Calculated properties

| crystal | symmetry | method | result |
|---|---|---|---|
| Mn₂MgS₄ | Imma | DFT (r2SCAN) | field gradient Vzz (Mg) -0.32 ×10²¹ V/m²; field gradient's asymmetry (Mg) 0.31; quadrupole coupling size (Mg) 1.56 MHz; highest NQR line (Mg) 0.458 MHz |
| CrWSi₄ | P4/mmm | DFT (r2SCAN) | field gradient Vzz (W) -12.1 ×10²¹ V/m²; field gradient's asymmetry (W) 0.00; field gradient Vzz (Cr) -6.10 ×10²¹ V/m²; field gradient's asymmetry (Cr) 0.00; quadrupole coupling size (Cr) 22.1 MHz; highest NQR line (Cr) 11.1 MHz |
| Zr2TiRu3 | P4/mmm | DFT (r2SCAN) | field gradient Vzz (Zr) -0.12 ×10²¹ V/m²; field gradient's asymmetry (Zr) 0.00; quadrupole coupling size (Zr) 0.516 MHz; highest NQR line (Zr) 0.155 MHz; field gradient Vzz (Ti) -0.68 ×10²¹ V/m²; field gradient's asymmetry (Ti) 0.00 |
| InYTe₃ | Ama2 | r2SCAN+rVV10 | field gradient Vzz (Y) -1.55 ×10²¹ V/m²; field gradient's asymmetry (Y) 0.87; field gradient Vzz (In) 4.80 ×10²¹ V/m²; field gradient's asymmetry (In) 0.97; quadrupole coupling size (In) 89.6 MHz; highest NQR line (In) 13.7 MHz |
| EuIrSi3 | I4mm | DFT (r2SCAN) | field gradient Vzz (Eu) 4.34 ×10²¹ V/m²; field gradient's asymmetry (Eu) 0.00; quadrupole coupling size (Eu) 94.9 MHz; highest NQR line (Eu) 28.5 MHz |
| Mn₂CeSi₂ | I4/mmm | DFT (r2SCAN) | field gradient Vzz (Mn) -1.10 ×10²¹ V/m²; field gradient's asymmetry (Mn) 0.00; quadrupole coupling size (Mn) 8.77 MHz; highest NQR line (Mn) 2.63 MHz; field gradient Vzz (Si) 2.80 ×10²¹ V/m²; field gradient's asymmetry (Si) 0.05 |
| Ga₁₂AgSc₃ | P4/mmm | DFT (r2SCAN) | field gradient Vzz (Ag) 1.76 ×10²¹ V/m²; field gradient's asymmetry (Ag) 0.00 |
| CuIn2PuO8 | P-1 | r2SCAN+U | field gradient Vzz (Cu) -15.3 ×10²¹ V/m²; field gradient's asymmetry (Cu) 0.18; quadrupole coupling size (Cu) 81.3 MHz; highest NQR line (Cu) 40.8 MHz; field gradient Vzz (In) -7.30 ×10²¹ V/m²; field gradient's asymmetry (In) 0.95 |
| GaI₃ | P2₁/c | r2SCAN+rVV10 | field gradient Vzz (Ga) -7.97 ×10²¹ V/m²; field gradient's asymmetry (Ga) 0.65; quadrupole coupling size (Ga) 33.0 MHz; highest NQR line (Ga) 17.6 MHz |
| C₂H₃N₃O₅SZn₂ | Pnma | r2SCAN+rVV10 | field gradient Vzz (C) -2.30 ×10²¹ V/m²; field gradient's asymmetry (C) 0.57; field gradient Vzz (S) -1.78 ×10²¹ V/m²; field gradient's asymmetry (S) 0.04; quadrupole coupling size (S) 2.99 MHz; highest NQR line (S) 1.50 MHz |
| AcCrP₂O₈ | P-3 | r2SCAN+U | field gradient Vzz (P) -0.24 ×10²¹ V/m²; field gradient's asymmetry (P) 0.00 |
| Nb₂SrAs₂ | I4/mmm | DFT (r2SCAN) | field gradient Vzz (Sr) -4.05 ×10²¹ V/m²; field gradient's asymmetry (Sr) 0.00; quadrupole coupling size (Sr) 29.9 MHz; highest NQR line (Sr) 4.98 MHz; field gradient Vzz (Nb) 7.12 ×10²¹ V/m²; field gradient's asymmetry (Nb) 0.00 |
| RbPaI2Br8 | P-1 | r2SCAN+rVV10 | field gradient Vzz (I) 167 ×10²¹ V/m²; field gradient's asymmetry (I) 0.06; quadrupole coupling size (I) 2773 MHz; highest NQR line (I) 831 MHz |
| ZnTe | P6422 | r2SCAN+rVV10 | field gradient Vzz (Zn) 3.69 ×10²¹ V/m²; field gradient's asymmetry (Zn) 0.46; quadrupole coupling size (Zn) 10.9 MHz; highest NQR line (Zn) 3.14 MHz; field gradient Vzz (Te) -10.4 ×10²¹ V/m²; field gradient's asymmetry (Te) 0.73 |
| Rb₂SnO₆H₆ | R-3 | DFT (r2SCAN) | field gradient Vzz (O) 11.5 ×10²¹ V/m²; field gradient's asymmetry (O) 0.82; quadrupole coupling size (O) 7.11 MHz; highest NQR line (O) 1.94 MHz; field gradient Vzz (H) 3.84 ×10²¹ V/m²; field gradient's asymmetry (H) 0.03 |
| Ti3Ni4P4 | Immm | DFT (r2SCAN) | field gradient Vzz (Ni) 0.54 ×10²¹ V/m²; field gradient's asymmetry (Ni) 0.77; quadrupole coupling size (Ni) 2.12 MHz; highest NQR line (Ni) 1.16 MHz |
| Zr₂PdNaF₁₁ | C2/m | DFT (r2SCAN) | field gradient Vzz (Na) 1.56 ×10²¹ V/m²; field gradient's asymmetry (Na) 0.36; quadrupole coupling size (Na) 3.92 MHz; highest NQR line (Na) 2.00 MHz; field gradient Vzz (Zr) 7.41 ×10²¹ V/m²; field gradient's asymmetry (Zr) 0.71 |
| KMnS₂O₈ | C2/m | r2SCAN+U | field gradient Vzz (K) -1.42 ×10²¹ V/m²; field gradient's asymmetry (K) 0.00; quadrupole coupling size (K) 2.06 MHz; highest NQR line (K) 1.03 MHz; field gradient Vzz (Mn) -5.98 ×10²¹ V/m²; field gradient's asymmetry (Mn) 0.13 |
| beta-AlCaNaF₆ | - | DFT (r2SCAN) | field gradient Vzz (Na) 0.43 ×10²¹ V/m²; field gradient's asymmetry (Na) 0.98; quadrupole coupling size (Na) 1.09 MHz; highest NQR line (Na) 0.626 MHz; field gradient Vzz (Ca) -1.00 ×10²¹ V/m²; field gradient's asymmetry (Ca) 0.14 |
| SnCuDy | P6₃/mmc | DFT (r2SCAN) | field gradient Vzz (Cu) 4.03 ×10²¹ V/m²; field gradient's asymmetry (Cu) 0.00; quadrupole coupling size (Cu) 21.4 MHz; highest NQR line (Cu) 10.7 MHz; field gradient Vzz (Sn) 3.23 ×10²¹ V/m²; field gradient's asymmetry (Sn) 0.00 |
| C12H17NO4 | P-1 | r2SCAN+rVV10 | field gradient Vzz (N) -2.54 ×10²¹ V/m²; field gradient's asymmetry (N) 0.37; quadrupole coupling size (N) 1.26 MHz; highest NQR line (N) 1.06 MHz |
| RuMoV₆ | Amm2 | DFT (r2SCAN) | field gradient Vzz (Mo) -4.09 ×10²¹ V/m²; field gradient's asymmetry (Mo) 0.92; quadrupole coupling size (Mo) 2.18 MHz; highest NQR line (Mo) 0.583 MHz; field gradient Vzz (Ru) 1.77 ×10²¹ V/m²; field gradient's asymmetry (Ru) 0.80 |
| Pd(SO4)2 | C2/m | r2SCAN+rVV10 | field gradient Vzz (S) -4.98 ×10²¹ V/m²; field gradient's asymmetry (S) 0.05; quadrupole coupling size (S) 8.36 MHz; highest NQR line (S) 4.18 MHz |
| AgCa₂SrN | P4/mmm | r2SCAN+rVV10 | field gradient Vzz (Sr) -18.6 ×10²¹ V/m²; field gradient's asymmetry (Sr) 0.00; quadrupole coupling size (Sr) 137 MHz; highest NQR line (Sr) 22.9 MHz; field gradient Vzz (Ca) -10.7 ×10²¹ V/m²; field gradient's asymmetry (Ca) 0.11 |